1. LiSbS2 (space group #15): r2SCAN mean Bader atomic volume of lithium 4.1 Å³, mean Bader atomic volume of antimony 21.3 Å³, mean Bader atomic volume of sulfur 30.4 Å³
2. BaSb2S4 (space group #9): r2SCAN+rVV10 mean Bader atomic volume of barium 26.8 Å³, mean Bader atomic volume of antimony 23.1 Å³, mean Bader atomic volume of sulfur 30.0 Å³
3. Zn6La (space group #62): r2SCAN mean Bader atomic volume of lanthanum 21.9 Å³, mean Bader atomic volume of zinc 16.5 Å³
4. LiEu2(CN2)I3 (space group Fd-3m): r2SCAN mean Bader atomic volume of lithium 4.0 Å³, mean Bader atomic volume of europium 20.8 Å³, mean Bader atomic volume of carbon 6.4 Å³, mean Bader atomic volume of nitrogen 16.6 Å³, mean Bader atomic volume of iodine 44.6 Å³
5. C13H5Cl4N2S (space group #2): r2SCAN+rVV10 mean Bader atomic volume of carbon 9.2 Å³, mean Bader atomic volume of hydrogen 6.8 Å³, mean Bader atomic volume of nitrogen 15.2 Å³, mean Bader atomic volume of sulfur 22.9 Å³, mean Bader atomic volume of chlorine 28.7 Å³
6. Ir6MgSi4 (space group #187): r2SCAN mean Bader atomic volume of magnesium 6.0 Å³, mean Bader atomic volume of iridium 19.5 Å³, mean Bader atomic volume of silicon 8.7 Å³
7. Y12Co5Sn (space group Immm): r2SCAN mean Bader atomic volume of yttrium 20.4 Å³, mean Bader atomic volume of cobalt 28.3 Å³, mean Bader atomic volume of tin 47.3 Å³
8. Co6MgGe6 (space group #191): r2SCAN mean Bader atomic volume of magnesium 5.5 Å³, mean Bader atomic volume of cobalt 11.5 Å³, mean Bader atomic volume of germanium 15.3 Å³
9. YbNaFr2At6 (space group #225): r2SCAN+rVV10 mean Bader atomic volume of francium 49.5 Å³, mean Bader atomic volume of sodium 9.5 Å³, mean Bader atomic volume of ytterbium 16.7 Å³, mean Bader atomic volume of astatine 58.8 Å³
10. iodide sodalite (Al3Na4Si3O12I): r2SCAN mean Bader atomic volume of sodium 9.5 Å³, mean Bader atomic volume of aluminum 3.5 Å³, mean Bader atomic volume of silicon 2.8 Å³, mean Bader atomic volume of oxygen 19.9 Å³, mean Bader atomic volume of iodine 69.3 Å³
11. Mn11Cu7O24 (space group #12): r2SCAN+U mean Bader atomic volume of copper 11.9 Å³, mean Bader atomic volume of manganese 7.3 Å³, mean Bader atomic volume of oxygen 11.4 Å³
12. AlBa2Sb2 (space group #72): r2SCAN+rVV10 mean Bader atomic volume of barium 31.5 Å³, mean Bader atomic volume of aluminum 13.6 Å³, mean Bader atomic volume of antimony 52.1 Å³